DFT results

compound; symmetry; theory; result
CaBeSi2S6; P1, triclinic; r2SCAN+rVV10; net magnetization 0.0 Bohr magnetons per atom
HfTi3C3N; Pm, monoclinic; RPBE; RPBE adsorption energy of N 0.02 eV